When La$_{8}$As$_{3}$NS$_{3}$ (R-3m, rhombohedral) is calculated with r2SCAN meta-GGA, the formation energy is -1.88 eV per atom.
When a neutral Zr vacancy in ZrNb$_{5}$N$_{6}$ (R32, rhombohedral) (48 atoms/cell) is calculated with DFT (PBEsol), the density of states within about 0.4 eV of the Fermi level is 0.284 states/eV per atom.
We ran HSE12 on a Ga-for-Co substitution in Heusler MnCo$_{2}$Sn (25% Ga doping) and found that its density of states within about 0.4 eV of the Fermi level is 0.185 states/eV per atom, its spin polarisation near the Fermi level is 1.87 %, its net spin moment of the cell is 13.31 μB and its largest spin moment on one atom is 4.197 μB.
When BaAg2Bi2 (P4/nmm) is calculated with DFT (PBEsol), the density of states within about 0.2 eV of the Fermi level is 0.337 states/eV per atom.
When a Ba-for-Cs substitution in CsAlTe$_{3}$ (P2$_{1}$/c, monoclinic) (on 1 of 8 sublattice sites) is calculated with HSE06 hybrid DFT, the mean distance from the doped site to its 9 nearest neighbours is 3.761 Å and the change in volume per atom is 1.281 %.
When SrOsO3 (C2/m) is calculated with r2SCAN meta-GGA, the volume is 15.3 Å³ per atom.
When CoNiCu$_{3}$ (R3m, rhombohedral) is calculated with r2SCAN+rVV10, the net magnetic moment is 0.43 μB per atom.
We ran r2SCAN+rVV10 on a 2D sheet of ZrPt$_{2}$S$_{2}$Se$_{4}$ (Cm, monoclinic) (thickness 1 layer) (remark: doubtful) and found that its ionization potential is 5.91 eV.